Computed values

| Compound | Space group | System | Functional | Total energy in the local density approximation minus that of the lower structure in the attempt's report [meV/atom] |
|---|---|---|---|---|
| LaRuSi2 | Cmcm | compare: structure | LDA against the same structure relaxed again | 11 |
| pyrite-type rhodium ditelluride | - | compare: structure | LDA against the same structure relaxed again | 6 |